formula  space group  system  method  remark  result
zirconium titanium niobium nitride Zr2Ti3NbN6  Pm, no. 6  Va_Zr^{0} (site 2 of 2), 24-atom cell  rev-vdW-DF2  -  density of states within about 0.4 eV of the Fermi level 0.373 states/eV per atom
platinum vanadium selenide PtV2Se6  C2/m, no. 12  Va_Se^{0} (next to 3 V), 27-atom cell  HSE06+D3(BJ)  -  density of states within about 0.4 eV of the Fermi level 0.079 states/eV per atom; spin polarisation near the Fermi level 68.92 %; net spin moment of the cell 8 μB; largest spin moment on one atom 1.731 μB
Ba3Sc2ZrO9  P-3m1  Y substituting for Sc, 1 in 4  r²SCAN  -  density of states within about 0.4 eV of the Fermi level 0.838 states/eV per atom
Ga1 In3 P2 Sb2  Pm, no. 6  Va_P^{0} (next to 2 Ga and 2 In), 32-atom cell  r²SCAN  -  density of states within about 0.4 eV of the Fermi level 0.176 states/eV per atom
hafnium telluride HfTe  P4/nmm, no. 129  -  r²SCAN+SOC  -  density of states within about 0.4 eV of the Fermi level 0.574 states/eV per atom
Y2Pd5Ag  I4/mmm  neutral Y-on-Ag antisite, 32-atom cell  vdW-DF-cx  -  density of states within about 0.4 eV of the Fermi level 0.291 states/eV per atom
C2 Ge2 Si3  Cm, no. 8  Va_Ge^{0} (site 3 of 4), 42-atom cell  r²SCAN  -  density of states within about 0.4 eV of the Fermi level 0.203 states/eV per atom
TiSnPt2Se8  P-1  Sb substituting for Pt, 1 in 4  LDA  -  density of states within about 0.4 eV of the Fermi level 0.288 states/eV per atom
orthorhombic MnAl6  -  -  optB86b-vdW  -  density of states within about 0.4 eV of the Fermi level 0.340 states/eV per atom
IrCo9 intermetallic  P-6m2, no. 187  -  BEEF-vdW  -  density of states within about 0.4 eV of the Fermi level 1.012 states/eV per atom; spin polarisation near the Fermi level -44.72 %; largest spin moment on one atom 1.656 μB
Co3Sn7 intermetallic  Im-3m, no. 229  -  HSE06  -  density of states within about 0.4 eV of the Fermi level 0.284 states/eV per atom
indium chromium cobalt selenide InCr4CoSe8  F-43m, no. 216  Cu_i^{0}, 28-atom cell  r²SCAN  -  density of states within about 0.4 eV of the Fermi level 0.256 states/eV per atom; spin polarisation near the Fermi level 86.37 %; net spin moment of the cell 20.79 μB; largest spin moment on one atom 3.261 μB
HfZr2Cu intermetallic  P4/mmm, no. 123  -  r²SCAN-L  -  density of states within about 0.4 eV of the Fermi level 0.910 states/eV per atom
CuAl2-type AgIn2  -  W_In, 1 in 16  GGA-PBEsol  -  density of states within about 0.4 eV of the Fermi level 0.472 states/eV per atom
AcMnOTe2  C2/m  neutral O vacancy, 30-atom cell  r²SCAN  not the ground state  density of states within about 0.4 eV of the Fermi level 0.215 states/eV per atom; spin polarisation near the Fermi level 56.36 %; net spin moment of the cell 26.14 μB; largest spin moment on one atom 4.300 μB
AuAl intermetallic  P4/nmm, no. 129  -  HSE06  -  density of states within about 0.4 eV of the Fermi level 0.228 states/eV per atom